First-principles data

We ran r²SCAN+rVV10 on AgZn₂AlS₄ (space group I4̄2m) and found that its LTC in the direction of easiest heat flow at room temperature from the phonon Boltzmann equation at the r2SCAN level is 4.76 W m-1 K-1 and its isotope effect P = κ_pure/κ_nat − 1 on the lattice thermal conductivity at room temperature in vdW-corrected r2SCAN is 1.75 %.
When CaLa₂Se₄ (space group I4̄2d) is calculated with r²SCAN+rVV10, the LTC in the direction of easiest heat flow at room temperature from the phonon Boltzmann equation at the r2SCAN level is 1.54 W m-1 K-1 and the lattice thermal conductivity relative to bulk for a grain size of 50 nm at room temperature (dispersion-corrected r2SCAN) is 76.1 %.
We ran DFT-r2SCAN on Mg3WN4 (space group Pmn21) and found that its LTC in the direction of easiest heat flow at room temperature from the phonon Boltzmann equation at the r2SCAN level is 40.50 W m-1 K-1.
When Sr₃As₄ (space group Fdd2) is calculated with DFT-r2SCAN, the LTC in the direction of easiest heat flow at room temperature from the phonon Boltzmann equation at the r2SCAN level is 1.73 W m-1 K-1.
We ran DFT-r2SCAN on AgZnInTe₃ (space group Cm) and found that its LTC in the direction of easiest heat flow at room temperature from the phonon Boltzmann equation at the r2SCAN level is 2.84 W m-1 K-1.
When half-Heusler zirconium nickel stannide is calculated with DFT-r2SCAN, the LTC in the direction of easiest heat flow at room temperature from the phonon Boltzmann equation at the r2SCAN level is 17.89 W m-1 K-1.
When stannite-type Cu₂ZnSiTe₄ is calculated with r²SCAN+rVV10, the LTC in the direction of easiest heat flow at room temperature from the phonon Boltzmann equation at the r2SCAN level is 9.93 W m-1 K-1.
We ran DFT-r2SCAN on β-calcium orthosilicate (space group P2₁/c) and found that its LTC in the direction of easiest heat flow at room temperature from the phonon Boltzmann equation at the r2SCAN level is 3.40 W m-1 K-1.
We ran DFT-r2SCAN on Cu₂BeGeS₄ (space group I4̄2m) and found that its LTC in the direction of easiest heat flow at room temperature from the phonon Boltzmann equation at the r2SCAN level is 9.55 W m-1 K-1.
We ran r²SCAN+rVV10 on Tb₃AlS₆ (space group Cmc2₁) and found that its LTC in the direction of easiest heat flow at room temperature from the phonon Boltzmann equation at the r2SCAN level is 4.22 W m-1 K-1.
When AgBe2GaTe4 (space group I-42m) is calculated with r²SCAN+rVV10, the LTC in the direction of easiest heat flow at room temperature from the phonon Boltzmann equation at the r2SCAN level is 7.60 W m-1 K-1.
When BeSiAsP (space group Cc) is calculated with DFT-r2SCAN, the LTC in the direction of easiest heat flow at room temperature from the phonon Boltzmann equation at the r2SCAN level is 80.00 W m-1 K-1.
When Mg₂HgTe₃ (space group Cc) is calculated with r²SCAN+rVV10, the LTC in the direction of easiest heat flow at room temperature from the phonon Boltzmann equation at the r2SCAN level is 1.29 W m-1 K-1.
We ran r²SCAN+rVV10 on Zn₅Se₄S (space group Imm2) and found that its LTC in the direction of easiest heat flow at room temperature from the phonon Boltzmann equation at the r2SCAN level is 15.95 W m-1 K-1.
We ran DFT-r2SCAN on Ga₂GeSe (space group I4̄2d) and found that its LTC in the direction of easiest heat flow at room temperature from the phonon Boltzmann equation at the r2SCAN level is 9.96 W m-1 K-1.
We ran r²SCAN+rVV10 on chalcopyrite magnesium silicon arsenide and found that its LTC in the direction of easiest heat flow at room temperature from the phonon Boltzmann equation at the r2SCAN level is 19.88 W m-1 K-1 and its isotope effect P = κ_pure/κ_nat − 1 on the lattice thermal conductivity at room temperature in vdW-corrected r2SCAN is 1.1 %.